Computed values

When BaPd4As2 (No. 65) is calculated with r2SCAN, the nearest neighbours (Pd–As) is 2.45 Å and the nearest neighbours (Ba–Pd) is 3.47 Å.

We ran r2SCAN on K3H5P4O14 (No. 15) and found that its nearest neighbours (H–O) is 1.01 Å, its nearest neighbours (P–O) is 1.48 Å and its nearest neighbours (K–O) is 2.67 Å.

We ran r2SCAN on Li4TmY3Se8 (No. 166) and found that its nearest neighbours (Li–Se) is 2.83 Å, its nearest neighbours (Tm–Se) is 2.83 Å and its nearest neighbours (Y–Se) is 2.85 Å.

When Y4Mg5Co2 (No. 10) is calculated with r2SCAN, the nearest neighbours (Co–Co) is 2.48 Å, the nearest neighbours (Y–Co) is 2.77 Å, the nearest neighbours (Mg–Mg) is 3.01 Å and the nearest neighbours (Mg–Co) is 3.07 Å.